{"compound": "Mg3ZnSe4", "space_group": "I-42m", "system": "(102) surface", "method": "r²SCAN+rVV10", "surface energy γ [J/m²]": 0.6}